Simulation summary

LuPb3 (space group Pm-3m), r2SCAN structure by r2SCAN + Boltzmann transport with a constant mean free path (remark: this method missed its lab check) → ordinary low-field Hall coefficient R<sub>H</sub> at 295 K (negative for electrons) 2.45 ×10⁻¹⁰ m³/C
CHCHCHCCO on Cu(111) by r2SCAN+rVV10//rev-vdW-DF2 (remark: the same calculation in rev-vdW-DF2 missed its lab check) → formation energy relative to CH<sub>4</sub>(g), H<sub>2</sub>O(g) and H<sub>2</sub>(g) 8.48 eV
C11b WSi2(110) / 4 atomic planes of rock-salt TiN(001) / C11b WSi2(110) junction, bottom/middle/top, surface cell ratio 6:12:6, ε<sub>max</sub> = 2.3%, in-plane rotation of close-packed rows between adjacent crystals 3° (lower interface), 3° (upper interface) by RPBE (remark: the same calculation in r2SCAN missed its lab check; an idealized interface) → work of adhesion between TiN and upper WSi<sub>2</sub> 0.93 J/m^2
layer of atomic hydrogen adsorbed on the nitrogen-terminated (10-11) face of ε-TaN, periodic surface cell of 1.12 square nanometres by optB88-vdW//rev-vdW-DF2 (remark: not checked against measurements) → average formation energy per adsorbate at a coverage of 0.9 nm⁻², relative to gas-phase H<sub>2</sub> -0.95 eV, average formation energy per adsorbate at a coverage of 3.6 nm⁻², relative to gas-phase H<sub>2</sub> -0.95 eV, average formation energy per adsorbate at a coverage of 7.1 nm⁻², relative to gas-phase H<sub>2</sub> -0.85 eV, average formation energy per adsorbate at a coverage of 14.3 nm⁻², relative to gas-phase H<sub>2</sub> -0.62 eV, average formation energy per adsorbate at a coverage of 17.9 nm⁻², relative to gas-phase H<sub>2</sub> -0.57 eV, average formation energy per adsorbate at a coverage of 21.4 nm⁻², relative to gas-phase H<sub>2</sub> -0.40 eV
Mg at the Mo Σ3 (112) symmetric tilt GB with [1-10] tilt axis (bcc), solute concentration at the boundary of 1 atom/0.73 nm² by DFT-PBEsol (remark: only its sign in r2SCAN was checked against measurements) → Δ(2γ_int) per solute atom in the Rice-Wang model, solute at its most stable site on either fracture surface (negative = embrittling) -1.69 eV
amorphous Ga2O3, Ga atom (bonded to 5 O; 3.36 Å from the defect) at interstitial H (charge -1; as H on metal; nearest metals Ga at 1.5 Å, Ga at 2.7 Å, Ga at 2.9 Å, Ga at 3.1 Å and Ga at 3.4 Å) by DFT-r2SCAN (remark: such values missed their lab check; a learned potential made the glass; usually not the lowest form at this charge) → NQCC C_Q for Ga-71 -10.8 MHz, electric field gradient asymmetry parameter 0.88
the gas-phase reaction PF2 → PF + F by CCSD(T)//PBE0-D3(BJ) → ΔH<sub>diss</sub>(298 K) of the bond 490.3 kJ mol⁻¹
polar orthorhombic (Pca21) Hf0.75Zr0.25O2 with Ba on 3.12% of the cation sites and compensating vacancies on 1.56% of the O sites, stress-free, one quasi-random Hf23Zr8BaO63 cell, single domain, axis 1 the long one and 3 along the polarization as counted from fluorite by DFT (LDA) (remark: not checked against measurements) → elastic stiffness constant C<sub>44</sub> 91 GPa, elastic stiffness constant C<sub>55</sub> 92 GPa, elastic stiffness constant C<sub>66</sub> 126 GPa
boron–silver neutral-atom pair in isolation, most stable electronic state found, E = 0 for the dissociated atoms by scalar-relativistic MP2 (remark: not checked against measurements) → E<sub>int</sub> at R = 0.125 Å 10714.3 eV, E<sub>int</sub> at R = 0.15 Å 7779.9 eV, E<sub>int</sub> at R = 0.2 Å 4607.0 eV, E<sub>int</sub> at R = 0.25 Å 2925.2 eV, E<sub>int</sub> at R = 0.3 Å 1921.8 eV, E<sub>int</sub> at R = 0.35 Å 1307.5 eV
α-cristobalite SiO2(101) with 4.9 single silanols per nm², C atom (in C6H18N3O3Sn; bonded to 3 H and N; one of 5 alike) of the adsorbed product of the step O-Sn(NMe2)3* + O3 → O-Sn(NMe2)2(NMeCH2-OOOH)* (earlier: Sn(NMe2)4 binds at O-H and loses NMe2 as HNMe2), coverage 0.61 per nm² by HSE06 ΔSCF on r2SCAN+rVV10 geometries (remark: its lab check passed, but had no case like this; the product may have lower forms) → C 1s XPS peak position on a binding-energy scale zeroed at the adsorbate-free surface's vacuum level and calibrated with one measured line 291.41 eV
gaseous HfCp2(OMe)2, name: bis(cyclopentadienyl)dimethoxohafnium by binary-encounter-Bethe (BEB) theory on Hartree-Fock orbitals with an ωB97M-V threshold (remark: not checked against measurements; Hartree-Fock's electronic state may differ from DFT's) → maximum total electron-impact ionization cross section 33.5 Å², electron energy at the peak of the ionisation cross section 78 eV
unsupported 5-cation-layer HfO<sub>2</sub> (111) slab cleaved from the centrosymmetric orthorhombic Pbcn phase, indexed with a = 4.9 Å, b = 5.7 Å, c = 5.2 Å, 2 × (O → NH) per 48 Å² on each surface by r2SCAN+rVV10 (remark: not checked against measurements; it may have no barrier to the lower form; only metastable) → mean bond length of N bound to 4 cations (inside the film) 2.16 Å, mean Bader charge of N bound to 4 cations (inside the film) -1.74 e